First-principles data

a-InGaZnO4 (low density, 5.53 g/cc), H atom (of a hydroxyl; nearest O at 0.993 and 1.74 Å; its O has Zn at 2.09 Å (which has 4 O), Ga at 2.11 Å (5 O), In at 2.15 Å (5 O)) at interstitial H (charge +1; as a hydroxyl; nearest metals Zn at 2.5 Å, In at 2.6 Å, Zn at 2.6 Å, Ga at 2.7 Å and Zn at 2.9 Å)
functional: LAK on r2SCAN geometries
remark: such values missed their lab check, which had only other elements; a learned potential made the glass; the structure isn't a minimum in HSE06; includes a lasting rearrangement of the glass
quadrupole coupling C_Q of ²H: 0.214 MHz
field-gradient asymmetry η: 0.07